Simulation summary

Compound & Symmetry & System & Method & E_f [eV] \\
\hline
InAl2BN4 & P-42m & neutral Li interstitial, 64-atom cell, from the pure elements & GGA-PBEsol & 1.2 \\